Crystal, System, Functional, Remark, Result
H-passivated Si(100)-2×1 surface made up of H–Si–Si–H dimers, "band of the Si-H stretch of SiH bonded to three Si (3 modes per cell) at the reacting site before the step Si-H* + Si(nPr)Cl3 → Si-Si(nPr)Cl2* + HCl, supercell cross-section 1.2 nm²", GGA-PBEsol, -, harmonic wavenumber (intensity-weighted mean) 2097 cm-1
a-SiO2 surface at a coverage of 4.1 OH/nm², "band of the bend of OH bonded to Si (the lower in wavenumber of 2 such; one mode per cell) at the reacting site before the step O-H* + O-Hf(NEtMe)3* → (O)2Hf(NEtMe)2* + HNEtMe (earlier: Hf(NEtMe)4 binds at O-H and loses NEtMe as HNEtMe), supercell cross-section 1.5 nm²", GGA-PBEsol, "such values missed their lab check in r2SCAN+rVV10; one small patch, and a learned potential made the glass", harmonic wavenumber 942 cm-1
4H-silicon carbide, "C-C pair (C(Si)–C(i)), 4H polytype, charge -1, Cs symmetry, local vibrational mode: the 2nd highest of 2", RPBE at r2SCAN's lattice, -, harmonic wavenumber 1090 cm-1
(2×1)-reconstructed Si0.5Ge0.5(100) surface with each dimer atom capped by a single H, "band of the Ge-H stretch of GeH bonded to three Si (one mode per cell) at the reacting site before the step Si-H* + MoO2Cl2 → Si-MoO2Cl* + HCl, supercell cross-section 1.2 nm²", r2SCAN+rVV10, one random arrangement of the alloy, harmonic wavenumber 2068 cm-1; anharmonic wavenumber (Morse estimate) 1987 cm-1; harmonic wavenumber with D in place of H 1472 cm-1
"hydroxylated monoclinic HfO2(-111), with 2.3 terminal OH and 2.3 bridging OH per nm²", "band of the bend of OH bonded to two Hf (the 5th highest in wavenumber of 5 such; one mode per cell) at the reacting site after the step O-H* + HfI4 → O-HfI3* + HI, 1.3 nm² cell", r2SCAN+rVV10, such values missed their lab check in r2SCAN+rVV10; the product may have lower forms, harmonic wavenumber 586 cm-1
β-Si3N4(0001) with 6.0 NH2 and 6.0 NH per nm², "band of the Si-N stretch of NH2 bonded to Si (mixed with the motion of the slab's own bonds; one mode per cell) at the reacting site after the step N-H* + SiMe3(NMe2) → N-SiMe2(NMe2)* + CH4, 1.5 nm² cell", r2SCAN+rVV10, such values missed their lab check in r2SCAN+rVV10; the product may have lower forms, harmonic wavenumber 858 cm-1
Ge(110) surface with all other sites capped by H, "band of the Ge-H stretch of GeH bonded to three Ge (2 modes per cell) at the reacting site after the step SiH2Cl2(g) → SiHCl2* + H* (at two bonded surface atoms (bare Ge and bare Ge)), supercell cross-section 1.4 nm²", r2SCAN+rVV10, the product may have lower forms, harmonic wavenumber (intensity-weighted mean) 2062 cm-1; anharmonic wavenumber (Morse estimate) 1982 cm-1; harmonic wavenumber with D in place of H 1468 cm-1
α-gallium nitride, "Al-F pair (Al(Ga)–F(i)), charge +1, Cs symmetry, local vibrational mode: the 6th highest of 7, in a phonon gap", r²SCAN, "its lab check passed, but had no case like this", harmonic wavenumber 402 cm-1